First-principles data

We ran DFT (r2SCAN) on PaAs [Fm-3m] and found that its ρ is 10.52 g/cm³, its decomposition energy (negative if stable) is -166 meV per atom, its atomisation energy per atom is 5.83 eV per atom and its density of states at the Fermi level is 0.82 per eV per atom.